| compound | symmetry | system | theory | remark | result | measured |
|---|---|---|---|---|---|---|
| monoclinic As₂Se₃ | C2/m, No. 12 | Ti_As defect (3-fold site), 1 in every 12 substituted | HSE06 | doubtful | calculated widest gap near the Fermi level 1.068 eV | undoped As2Se3 (amorphous): optical gap = 1.76 eV (300 K, liquid quenched) |
| beta′-MoO₃ | - | Hf_Mo defect (site 2 of 2), 1 in every 8 substituted | WC | doubtful: it includes the strain energy of another functional's geometry | substitution energy -0.3 eV | - |
| monoclinic ZnCd₃Hg₄Te₈ | Cm, No. 8 | - | PBEsol | - | formation energy -0.2 eV per atom | - |
| hexagonal BaCuSn | P6₃/mmc, No. 194 | neutral Snᵢ defect, 24-site supercell | r2SCAN | doubtful: a label or description may not fit the structure that was computed | density of states within about 0.4 eV of the Fermi level 0.509 states/eV per atom | - |
| BaB2VO6 | R-3 | Si substituting for B, 1 in 8 | HSE06 | doubtful | calculated widest gap near the Fermi level 1.512 eV | - |
| SmSF | P4/nmm | neutral Sm vacancy, 24-atom cell, from the pure elements | r2SCAN | - | formation energy 9.4 eV | - |
| rhombohedral Sc₂Te₃ | R-3, No. 148 | - | MACE-MPA-0 (machine-learned potential) | - | elastic constant C44 25.02 GPa; Poisson's ratio (Hill average) 0.223; longitudinal speed of sound in a polycrystal 3.629 km/s; transverse speed of sound in a polycrystal 2.167 km/s; elastic Debye temperature 227.8 K | - |
| rhombohedral La₂PbTiO₆ | R3, No. 146 | Bi_Pb defect, 1 in every 4 substituted | HSE06 | - | substitution energy 1.1 eV | - |
| L12 TiRh₃ | - | Al_Ti defect, 1 in every 8 substituted | PBEsol | - | substitution energy 0.7 eV | - |
| InAl3As2Sb2 | Cm | - | N12 | - | bulk modulus 58 GPa | - |
| Ir7Co | Fm-3m | Ni substituting for Co, 1 in 4 | PBEsol | - | substitution energy 0.0 eV | - |
| monoclinic Sr₈Te₃SeH₈ | C2/m, No. 12 | - | PET-OMat-S (machine-learned potential) | - | formation energy -1.0 eV per atom | - |
| monoclinic PdCu₄ | C2/m, No. 12 | - | r2SCAN | - | lattice constant a 8.152 Å; lattice constant b 3.672 Å; lattice constant c 5.764 Å | - |
| monoclinic Ge₄C(110) surface | C2/m, No. 12 | 10.8 Å thick | BEEF-vdW | doubtful: it includes the strain energy of another functional's geometry | surface energy 0.8 J/m² | - |
| tetragonal YFeB | P4/nmm, No. 129 | neutral Va_Y defect, 24-site supercell | HISS | - | density of states within about 0.4 eV of the Fermi level 0.388 states/eV per atom; spin polarisation near the Fermi level -0.60 %; net spin moment of the cell 13.46 μB; largest spin moment on one atom 2.160 μB | - |
| tetragonal Ir₄RhAl₅(110) surface | P4/mmm, No. 123 | 6.3 Å thick | PBEsol | - | work function 5.1 eV | - |
| Sc2SiGeO7 | Imma | - | OFR2 | doubtful: it includes the strain energy of another functional's geometry | energy of mixing from Sc2Si2O7 and Sc2Ge2O7 in the Fd-3m structure 2.492 meV/atom | - |
| Au3Ge | P63/mmc | - | r2SCAN-L | - | density of states within about 0.4 eV of the Fermi level 0.317 states/eV per atom | - |
| rhombohedral Ti₃W₄(0001) surface | R-3m, No. 166 | 19.0 Å thick | HSE06 | doubtful: it includes the strain energy of another functional's geometry | surface energy 3.4 J/m² | - |
| tetragonal ScAg₈(110) surface | I4/mmm, No. 139 | 12.2 Å thick | r2SCAN | - | mean distance to the nearest neighbour 2.890 Å; distance between the film's outermost nuclei 10.36 Å; shortest distance between two atoms 2.856 Å | - |
| monoclinic CaTi₂WO₈(100) surface | C2/m, No. 12 | 3.5 Å thick | HISS | - | calculated band gap 2.5 eV | - |
| tetragonal zircon BiVO4 | I41/amd | Y substituting for V, 1 in 6 | r2SCAN | - | lattice constant a 7.219 Å; lattice constant c 6.654 Å; mean distance from the doped site to its 4 nearest neighbours 2.120 Å; change in volume per atom 0.924 % | - |
| trigonal HfPtS₂Se₂ | P-3m1, No. 164 | neutral Pt_S defect, relative to the pure elements, supercell of 24 atoms | rev-vdW-DF2 | - | formation energy 2.0 eV | - |
| MgAuCu2 | P4/mmm | neutral Mg vacancy, 32-atom cell | r2SCAN | - | mean outward shift of the defect site's first shell of neighbours -0.060 Å; largest shift of a host atom 0.070 Å | - |
| trigonal RaCd₂P₂(11-20) surface | P-3m1, No. 164 | 4.4 Å thick | r2SCAN | - | electron affinity 2.6 eV | - |
| triclinic Zn₁₂SbAs₇O₂₄ | P1, No. 1 | - | r2SCAN | - | volume 16 Å³ per atom | - |
| monoclinic K₂NaInBr₄ | P2/m, No. 10 | Ca_Na defect, 1 in every 4 substituted | HSE06 | - | calculated widest gap near the Fermi level 3.338 eV; calculated gap between filled and empty levels 0.000 eV; net spin moment of the cell 1 μB; largest spin moment on one atom 0.074 μB | - |
| tetragonal Ti₃V₂CN₄ | I4mm, No. 107 | neutral Va_Ti defect (site 3 of 3), relative to the pure elements, supercell of 50 atoms | r2SCAN+D3(BJ)-ATM | - | formation energy 4.1 eV | - |
| rhombohedral Ta₃Ru₄Al | R-3m, No. 166 | Mn_Ta defect (8-fold site), 1 in every 12 substituted | HISS | - | density of states within about 0.4 eV of the Fermi level 0.281 states/eV per atom; largest spin moment on one atom 4.393 μB | - |
| hexagonal Nb₅MoC₆ | P-62m, No. 189 | - | OFR2 | - | density of states within about 0.4 eV of the Fermi level 0.725 states/eV per atom; energy of mixing from MoC and NbC in the P-6m2 structure 7.746 meV/atom | - |
| tetragonal InGa₄As₅(100) surface | I-4m2, No. 119 | 4.1 Å thick | HSE06 | - | calculated smallest direct gap 1.975 eV | Ga0.8In0.2As (alloy, F-43m): band gap = 1.13 eV (film, 300 K, direct; epitaxial single crystal on (100) GaAs, n = 1e17-1e18 cm-3, electroreflectance) |
| cubic Co₃GaC | Pm-3m, No. 221 | Si_C defect, 1 in every 7 substituted | HSE06 | - | density of states within about 0.4 eV of the Fermi level 0.328 states/eV per atom | - |